Calculated properties

Calculations on an S atom (bonded to 1 O at 1.51 Å and 3 Mo at 2.36 to 2.40 Å; 1.5 Å from the defect's centre; 1.4 Å into the monolayer MoS2 from the interface) at an O dangling bond (backed by two Al) (charge +1; 0.1 Å into the amorphous Al2O3 from the interface) in a stack of amorphous Al2O3 on single-layer MoS2 with HSE06 on HSE06+D3(BJ) geometries (remark: one small model of the interface; includes a wider rearrangement of the stack; atoms move off their sites; the defect has rebonded away from its first site) yield an IAO partial charge on S in the ground state of 0.66 e.